With RPBE, we obtain for CoGa2O4 (Imma) a volume of 11 Å³/atom.